Computed values

Formula & Symmetry & Case & Functional & Remark & Result \\
\hline
SiC & P63mc & interstitial B at the Si core of the Frank partial of vacancy type, 4H polytype, Burgers vector 1/4[0001], line along ⟨11-20⟩, fault plane (0001), lowest core structure found, one defect per 12.3 Å of line & HSE06 on r2SCAN geometries & not checked against measurements & Fermi level above the bulk VBM at which the defect in the bulk changes between charge states +2 and +1 1.48 eV; Fermi level above the bulk VBM at which the defect in the bulk changes between charge states +1 and -1 2.61 eV \\
Ge & Fd$\bar{3}$m, no. 227 & Pd dopant on the Ge lattice site at the Shockley partial with 30° between its line and Burgers vector, Burgers vector 1/6⟨112⟩, line along ⟨110⟩, glide plane (111), core structure: glide set, with its core atoms paired along the line, one defect per 16.1 Å of line & HSE06 on r2SCAN geometries & not checked against measurements; an electronic state is unsure & Fermi level above the bulk VBM at which the defect in the bulk changes between charge states -1 and -2 0.65 eV \\
cadmium telluride CdTe & F$\bar{4}$3m, no. 216 & Na on Cd's site at the Te core of the Frank partial of interstitial type, (111) stacking fault bounded by a 1/3⟨111⟩ partial running along ⟨110⟩, minimum-energy core found, linear defect density 1 per 18.5 Å & HSE06 on r2SCAN geometries & not checked against measurements; includes the potential of a charged line, which depends on the cell & ε(+1/-1) − E$_{VBM}$,bulk at the core 0.69 eV \\
gallium nitride GaN & P6$_{3}$mc, no. 186 & Na substituting for Ga at an a-type threading edge dislocation (TED), Burgers vector 1/3⟨11-20⟩, line along [0001], glide plane (1-100), core structure: 8 ring, one defect per 10.4 Å of line & HSE06 on r2SCAN geometries & not checked against measurements & Fermi level above the bulk VBM at which the defect in the bulk changes between charge states -1 and -2 1.07 eV \\
C & Fd-3m & interstitial Li at the 90° Shockley partial, Burgers vector 1/6⟨112⟩, line along ⟨110⟩, glide plane (111), core structure: glide set, with the double-period reconstruction, one defect per 10.1 Å of line & r2SCAN & not checked against measurements & ε(+1/0) − E$_{VBM}$,bulk at the core 2.43 eV; ε(0/-1) − E$_{VBM}$,bulk at the core 3.49 eV \\